{"formula": "PbLa2S4", "sg": "P-4", "xc": "r2SCAN", "electronic permittivity": 8.57}
{"formula": "LiPd2CuH", "sg": "P4/mmm", "xc": "isotropic Eliashberg theory in PBEsol", "superconducting temperature by isotropic Eliashberg theory [K]": 0.0}
{"formula": "tetragonal Ga6CdHgAc2", "sg": "P-4m2", "xc": "PBEsol", "net magnetic moment [μB/atom]": 0.00}
{"formula": "tetragonal Au2Mg", "sg": "I4/mmm", "xc": "r2SCAN", "width of the clear window above the lowest plasmon [eV]": 0.00, "width of the hyperbolic range of photon energy [eV]": 0.00, "chroma C*": 16, "lightness L*": 93, "redness a*": -5, "yellowness b*": 15}
{"formula": "tetragonal cesium tetrabromopalladate (Cs2PdBr4)", "sg": "P4/mmm", "xc": "HSE06", "calculated band gap [eV]": 2.82}
{"formula": "trigonal Sn4Se3Cl2", "sg": "P-3m1", "xc": "r²SCAN+rVV10", "density [g/cm³]": 5.20, "energy above competing phases [meV/atom]": 75, "cohesive energy [eV/atom]": 3.38}
{"formula": "hexagonal PtLaSi", "sg": "P-6m2", "xc": "anisotropic Eliashberg theory in PBEsol", "superconducting temperature by anisotropic Eliashberg theory [K]": 9.5, "experimental value": "PtLaSi (tI12, I41md): superconducting temperature 3.48 K"}
{"formula": "cubic PbAgLi2", "sg": "F-43m", "xc": "r2SCAN", "net magnetic moment [μB/atom]": 0.00}
{"formula": "γ-lead(II) orthovanadate", "xc": "r2SCAN", "hole mass in the heaviest direction [mₑ]": 3.39, "holes' distance to the next band at their edge [eV]": 0.66, "electrons' least distance to the next band, among the states near their edge [eV]": 0.00, "holes' least distance to the next band, among the states near their edge [eV]": 0.41}
{"formula": "tetragonal Be2Pt", "sg": "I4/mmm", "xc": "PBE", "formation energy [eV/atom]": -0.51}
{"formula": "MgPtAs", "sg": "F-43m", "case": "wavelength: 633, thickness: 10", "xc": "PBEsol, from the optical spectrum", "plasma energy of the free electrons [eV]": 5.83}
{"formula": "orthorhombic PdSr2H4", "sg": "Pnma", "case": "temperature: 600, bands: hse06, doping: 21", "xc": "Boltzmann transport with scattering in proportion to the density of states (r²SCAN's bands fitted to HSE06's, with spin-orbit coupling)", "Seebeck coefficient with 10²¹ electrons per cm³ at 600 K, with scattering in proportion to the density of states [μV/K]": -39, "Seebeck coefficient with 10²¹ holes per cm³ at 600 K, with scattering in proportion to the density of states [μV/K]": 24}
{"formula": "rhombohedral Pt3B2", "sg": "R-3c", "case": "no spin", "xc": "r2SCAN", "calculated band gap [eV]": 0.00}
{"formula": "cubic scandium monohydride (ScH)", "sg": "Fm-3m", "xc": "r2SCAN", "volume [Å³/atom]": 11.7}
{"formula": "tetragonal SnGa5Sc2", "sg": "P4/mmm", "xc": "r²SCAN, for the best-conducting or the mean polarisation", "energy of the lowest plasmon for the best-conducting or the mean polarisation [eV]": 14.89}
{"formula": "beta-tellurium(VI) oxide", "xc": "r2SCAN", "holes' distance to the next band at their edge [eV]": 0.10, "least vertical distance from the electrons' band to the next, near its edge [eV]": 4.98, "holes' least distance to the next band, among the states near their edge [eV]": 0.00, "distance from the electrons' edge to the other spin's [eV]": 0.00, "distance from the holes' edge to the other spin's [eV]": 0.00}